When Pd5Pt5Cu2 [C2/m] is calculated with r²SCAN, the d_NN(Pd–Cu) is 2.70 Å, the d_NN(Pd–Pt) is 2.71 Å and the d_NN(Pt–Cu) is 2.71 Å. We ran r2SCAN+U on Li3Ni4O8 [C2/m] and found that its d_NN(Ni–O) is 1.86 Å and its d_NN(Li–O) is 2.07 Å. We ran r²SCAN on CaYPd6 [P-6m2] and found that its d_NN(Pd–Pd) is 2.83 Å, its d_NN(Ca–Pd) is 2.91 Å and its d_NN(Y–Pd) is 2.91 Å. When AcMgON [Pca21, No. 29] is calculated with r²SCAN, the d_NN(Mg–O) is 1.97 Å, the d_NN(Mg–N) is 2.14 Å and the d_NN(Ac–O) is 2.53 Å. When TaMoGaC [P-3m1] is calculated with r²SCAN, the d_NN(Mo–C) is 2.12 Å, the d_NN(Ta–C) is 2.17 Å and the d_NN(Mo–Ga) is 2.73 Å. When ScCoSi2 [Pnma, No. 62] is calculated with r²SCAN, the d_NN(Co–Si) is 2.30 Å and the d_NN(Sc–Co) is 2.70 Å. When BaSrCaMoO6 [F-43m] is calculated with r²SCAN, the d_NN(Mo–O) is 1.91 Å, the d_NN(Ca–O) is 2.25 Å, the d_NN(Ba–O) is 2.95 Å and the d_NN(Sr–O) is 2.95 Å. We ran r²SCAN on Sc2RuCu [Fm-3m, No. 225] and found that its d_NN(Sc–Cu) is 2.78 Å and its d_NN(Sc–Ru) is 2.78 Å. We ran r²SCAN on MnFeB [P-1] and found that its d_NN(B–B) is 1.87 Å, its d_NN(Fe–B) is 2.16 Å and its d_NN(Mn–B) is 2.17 Å. We ran r²SCAN on MgPd2Ga [Fm-3m] and found that its d_NN(Mg–Pd) is 2.68 Å and its d_NN(Pd–Ga) is 2.68 Å. We ran r²SCAN on Mg6RhAg3 [P21/m] and found that its d_NN(Mg–Rh) is 2.66 Å, its d_NN(Mg–Ag) is 2.74 Å and its d_NN(Mg–Mg) is 2.88 Å. When MgNi3Rh3P4 [P-6m2, No. 187] is calculated with r²SCAN, the d_NN(Ni–P) is 2.20 Å, the d_NN(Rh–P) is 2.32 Å and the d_NN(Mg–P) is 2.74 Å. We ran r2SCAN+rVV10 on Y5SnTe4 [I4/m, No. 87] and found that its d_NN(Y–Sn) is 2.99 Å and its d_NN(Y–Te) is 3.08 Å. When MgAgZnGa2 [Cmcm, No. 63] is calculated with r²SCAN, the d_NN(Zn–Ga) is 2.60 Å, the d_NN(Ag–Zn) is 2.66 Å and the d_NN(Mg–Zn) is 2.72 Å. When barium chromate [Cmcm, No. 63] is calculated with r²SCAN, the d_NN(Cr–O) is 1.64 Å and the d_NN(Ba–O) is 2.70 Å. When K2TiBr2Cl4 [I4/mmm] is calculated with r2SCAN+rVV10, the d_NN(Ti–Cl) is 2.33 Å, the d_NN(Ti–Br) is 2.53 Å and the d_NN(K–Br) is 3.46 Å.